β-PbO (Pbcm), atomically thin sheet, 3-layer stack; HSEsol; ionization energy 5.39 eV
VGe$_{2}$ (P6$_{2}$22), (0001) surface plane, 8.8-Å-thick slab; DFT-PBEsol; work function 4.32 eV
Sn3GeS4Se4, sheet; DFT (LDA); formation energy -0.29 eV/atom
NbSiAs, (100) surface slab, ca. 10 Å thick, outermost arsenic exchanged for tin; DFT-PBEsol; mean distance to the nearest neighbour 2.581 Å; height between the outermost atoms 9.111 Å; distance from a replaced site to the nearest atom of the rest of the film 2.868 Å
MoSeTe (P-3m1); HSE06@PBE; calculated smallest direct gap 1.819 eV
zinc-blende CdS (F-43m), (110) surface, 8.3 Å film; PW91; electron affinity 4.35 eV; vs expt.: CdS (P63mc): electron affinity = 4.5 eV (approximate value)
ZnMg$_{2}$STe$_{2}$ (P3m1), neutral vacancy on the Te sublattice (VTe) (next to 4 Mg), 24 atoms per supercell; DFT-r2SCAN; mean outward shift of the defect site's first shell of neighbours -0.343 Å; largest shift of a host atom 0.379 Å
LiBGeO4 (I-4), Mg substituting for Li, under -1.2% of biaxial strain in the (001) plane, 1 in 8; PBE+D3(BJ); calculated widest gap near the Fermi level 4.455 eV; calculated gap between filled and empty levels 0.000 eV
Nb$_{2}$CN (Imm2), (100) surface plane, 4.5-Å-thick slab; DFT-PBE; calculated band gap 0.00 eV
YSc2N3 (Pmmm), neutral Sc-on-Y antisite, 24-atom cell, from the pure elements; DFT (LDA) (remark: doubtful: it includes the strain energy of another functional's geometry); formation energy -0.60 eV
Al$_{3}$Ga$_{2}$ScN$_{6}$ (Cm); DFT (LDA); mean electron effective mass 0.44 m_e
ZrNbN2 (P-6m2), (11-20) surface, 9.2 Å film; DFT-r2SCAN; work function 3.88 eV
B1 MgS, (001) surface plane, 10.4-Å-thick slab; DFT-PBEsol; ionization energy 5.58 eV
Fe$_{2}$SrAs$_{2}$, (101) surface slab, slab thickness of about 8 Å; DFT-PBE (remark: doubtful); lattice constant a 3.973 Å; lattice constant b 12.32 Å; mean distance to the nearest neighbour 2.462 Å; height between the outermost atoms 5.763 Å
Au$_{2}$Sc (I4/mmm), (100) surface plane, 7.0-Å-thick slab; DFT-PBE; calculated band gap 0.00 eV
L12-ordered Ni$_{3}$Co; DFT-r2SCAN; lattice constant a 3.485 Å